Simulation summary

amorphous multicomponent oxide with In, Ga and Zn cations in a mole ratio of 1:2:1, O atom (bonded to 1 In and 2 Ga; to 2 In and 2 Ga without the defect; 3.16 Å from the defect) at an O vacancy (charge +2; the missing O was bonded to 3 In; nearest metals In at 2.3 Å, In at 2.5 Å, In at 2.7 Å, Ga at 3.3 Å and Ga at 3.9 Å); HSE06 on r²SCAN geometries (remark: such values missed their lab check; a learned potential made the glass); ¹⁷O quadrupole coupling constant (C_Q): 3.42 MHz
otherwise H-covered Si(110), band of the bend of SiH bonded to three Si (mixed with the twist of SiH2 bonded to C and Si; 5 modes per cell) at the reacting site before the step SiH2CH3* → SiH* + CH4(g) (at two bonded surface atoms (Si-SiH2CH3 and Si-H)), 1.3 nm² cell; r²SCAN+rVV10; harmonic vibrational frequency of the band's lowest mode: 609 cm⁻¹; harmonic frequency ω of the band's highest-frequency mode: 633 cm⁻¹
alpha-alumina [#167], Ni_i, in the lowest form on its migration path; DFT-HSE06 (remark: not checked against measurements); defect relaxation volume for q = 0: 11.9 Å^3
rutile germanium dioxide [#136]; HSE06 (partly with r²SCAN force constants) + 3- and 4-phonon and isotope scattering (remark: not checked against measurements); mean phonon relaxation rate 1/τ (T = 300 K, f = 1.5 THz): 12 ns⁻¹; mean phonon relaxation rate 1/τ (T = 300 K, f = 2 THz): 23 ns⁻¹; mean phonon relaxation rate 1/τ (T = 300 K, f = 3 THz): 48 ns⁻¹; mean phonon relaxation rate 1/τ (T = 300 K, f = 4 THz): 82 ns⁻¹; mean phonon relaxation rate 1/τ (T = 300 K, f = 6 THz): 220 ns⁻¹; mean phonon relaxation rate 1/τ (T = 300 K, f = 8 THz): 270 ns⁻¹
SF6 adsorbed on α-cristobalite SiO2(101) with a mixed termination of 2.4 trimethylsiloxy and 2.4 OH nm⁻², coverage 0.61 per nm², intact; RPBE-D3//r²SCAN+rVV10 (remark: not checked against measurements; one of several forms of this termination); adsorption energy (negative if bound): -0.19 eV
self-trapped-hole peroxide state (q = +2) in low-density amorphous InGaZnO4 (ρ = 5.53 g/cm³), on atoms within a few Å of an O site at the top of the valence band, originally bonded to Ga at 1.95 Å, Zn at 1.97 Å, Zn at 2.04 Å, Zn at 2.08 Å; DFT-HSE06 (remark: a learned potential made the glass; not checked against measurements, and a related check on crystals missed; one site in one model); trap depth E_c − E_t (2+/0): 1.55 eV; trap level E_t − E_v (2+/0): 0.84 eV
S substituting for Sc at the Σ11 (113)[1-10] symmetric tilt grain boundary in L12 Al3Sc, 0.9 solute atoms per nm²; PBEsol + Landauer transport (remark: the same calculation in r2SCAN missed its lab check on pure metals' clean boundaries; may not be converged); excess specific resistance relative to the clean boundary: 0.090 fΩ m²; RA: 1.80 fΩ m²; mean electron reflection probability: 50.8 %; G/A (Landauer): 0.2824 ×10¹⁵ S/m²
PH3 adsorbed on H-terminated 4H-SiC(0001), with one H on each top Si atom, coverage 1.02 per nm², intact; ωB97M-V//r²SCAN+rVV10 (remark: not checked against measurements); adsorption energy (negative if bound): -0.16 eV
the second transition state in the aqueous cleavage of the Si-Si bond of Si(SiH3)2(OH)-SiH3 (a cluster model of silicon) by HF, 2 further explicit waters, etchant at 1 mol/L, associative path; at this point: Si-Si breaks and 2 H transfers; B3LYP-D4/C-PCM; interatomic distance r(Si-Si) for the bond to the departing group: 3.616 Å; magnitude of the imaginary frequency ν‡: 58 cm⁻¹
gaseous AlH2(NCO); PBE0-D3(BJ); permanent dipole moment: 2.14 D; ε_HOMO: -8.36 eV; calculated HOMO-LUMO energy gap: 6.60 eV; E_ZPVE: 70.4 kJ mol⁻¹; molar entropy under standard conditions of pressure, 298 K: 294 J/(mol K); wavenumber of the strongest IR-active mode in the harmonic approximation: 2393 cm⁻¹
aqueous conversion of [Ge(OH)3(H2O)2]⁺ (trigonal bipyramidal, singlet) to [Ge(OH)3(H2O)3]⁺ (octahedral, singlet), balanced by liquid water; ωB97M-V/SMD//B3LYP-D4 with no outer waters (remark: not checked against measurements); standard Gibbs free energy change at 25 °C: 19.2 kJ mol⁻¹
two-atom system of uncharged La and W in free space, lowest electronic state found, head-on collision, by centre-of-mass energy; scalar-relativistic r²SCAN (remark: not checked against measurements); r_min(E = 1000 eV): 0.757 Å; r_min(E = 3000 eV): 0.560 Å
hydrolytic cleavage of the silicon–oxygen bond of the SiO2 model compound SiF3-OSi(OH)3 facilitated by aqueous H2SO4, 3 further explicit waters, etchant at 1 mol/L, its parts already together, associative path; PBE0-D3(BJ)/SMD//B3LYP-D4 (remark: this method missed its lab check; no saddle was found, so a constrained structure stands in for it); first transition-state free energy referenced to the reactants at infinite separation (silicon–oxygen bond formation, 25 °C): 25.9 kJ mol⁻¹
amorphous oxide of Ga and Zn in the atomic ratio 5:1, O atom (bonded to 2 Ga and 2 Zn; 3.36 Å from the defect) at an O vacancy (charge 0; the missing O was bonded to 3 Ga; nearest metals Ga at 1.5 Å, Ga at 1.9 Å, Ga at 2.5 Å, Ga at 3.1 Å and Ga at 3.5 Å); DFT-r2SCAN (remark: such values missed their lab check; a learned potential made the glass); ¹⁷O quadrupole coupling constant (C_Q): -3.75 MHz; EFG asymmetry parameter η: 0.51
amorphous Si3N4 with 4.3 NH2 and 4.3 NH per nm², HfCl4 adsorbed on a full inhibitor layer of CF3COOH (bound by CF3COOH + NH2* → C2O2F3* + NH3; 3.4 per nm²), 1.16 nm² cell; transition-state theory on optB88-vdW//r²SCAN+rVV10 (remark: not checked against measurements; one patch of a glass that a learned potential made; the slab has a lower form; with estimated vibrations); Arrhenius parameter E_a of molecular desorption at 250 °C: 1.01 eV; log10 of the rate coefficient for molecular desorption in s⁻¹ at 150 °C: 6.8; log10 of the rate coefficient for molecular desorption in s⁻¹ at 250 °C: 9.1; log10 of the rate coefficient for molecular desorption in s⁻¹ at 350 °C: 10.7
orthorhombic dinickel silicide; RPA@PBEsol//rev-vdW-DF2 (remark: not checked against measurements; counts from a ferromagnet, for which the RPA is doubtful); enthalpy of formation: -0.5 eV atom⁻¹; vs lab value: formation enthalpy = -132 kJ/mol, or -0.455 eV/atom (anti-PbCl2 type, low-temperature form, 298 K)
hcp Ru(0001) / B32 LiAl(110) junction, listed from the bottom up, matched at 14:3 surface cells, strained by up to 2.2%, each crystal's close-packed rows turned from the last one's by 4°; DFT-r2SCAN (remark: an idealized interface; a lower structure may exist); electrons lost per unit area by the lower Ru (Bader analysis, negative if gained): -10.7 e/nm²; upper-LiAl net Bader charge per unit area: 10.7 e/nm²
indium arsenide, Pb_In, in the growth that favours it most, with chemical potentials relative to the elements of -0.17 eV for Pb and -0.72 eV for In; r²SCAN+rVV10 with HSE06 band edges (remark: not checked against measurements); ΔE_f(q = +1) with the Fermi energy at the VBM: 0.07 eV; defect formation energy E^f for a mid-gap Fermi level: 0.28 eV
SiHN(C(CH3)(NCH3))(CH3)* → Me-amd* + SiH* on the Ru(10-15) surface, Me-amd: N,N'-dimethylacetamidinate; rev-vdW-DF2 (remark: not checked against measurements); ΔE_rxn (species adsorbed separately): -0.57 eV
Ba-substituted polar orthorhombic HfO2 with Ba on 3.12% of cation sites and 1.56% of the O sites vacant to compensate it, clamped to the polar phase's (001) plane at -2% biaxial strain, in its own lowest orientation, one quasi-random Hf31BaO63 cell; r²SCAN+rVV10; volume per cation site: 33.36 Å^3; mean in-plane stress (tensile positive): -0.7 GPa
a free-standing (100) film of 6 cation layers cut from non-polar orthorhombic (Pbcn) Hf0.5Zr0.5O2, indexed on a 4.9 × 5.7 × 5.2 Å cell, Hf and Zr in alternate planes, with 1 H2O taken up on each face per 30 Å² cell; LDA on r²SCAN+rVV10 geometries (remark: the same calculation in r2SCAN+rVV10 missed its lab check); E_surf (mean of both faces, relative to the crystal and free H2O at 0 K): 0.9 J/m²; average adsorption energy E_ads per H2O molecule, referenced to the clean slab (negative if favourable): -2.225 eV
Al adsorbed on free-standing single-layer GaS; r²SCAN+rVV10; lowest-energy charge state for a mid-gap Fermi level: 1 e
polar orthorhombic (Pca21) Hf0.5Zr0.5O2 with Ce on 9.38% of the cation sites, stress-free, one quasi-random Zr15Hf14Ce3O64 cell, uniform polarization reversal with the polar and spacer layers swapping roles; DFT (LDA) (remark: not checked against measurements); energy of the polarization-reversed state with respect to the starting state, for a fixed dopant arrangement: 0.1 meV per formula unit; P_s = ΔP/2 along the c axis: 51.6 μC/cm2
niobium [#229], in shear on (001) along [100], other stresses relaxed; DFT-PBEsol (remark: not checked against measurements; the crystal gives way abruptly); shear strain (engineering) at peak stress: 29.8 %